First-principles data

We ran r2SCAN+rVV10 on a Pt atom occupying a Cu lattice site (site 2 of 2) in SrCu (space group P6₃/mmc) (1 in 16) and found that its density of states N(E) averaged over approximately E_F ± 0.4 eV is 0.546 states/eV per atom.
We ran r2SCAN-L on a two-dimensional (2D) nanosheet of ZrSnS₂Se₂ (space group C2/m) (2 layers) and found that its ionisation energy is 6.32 eV.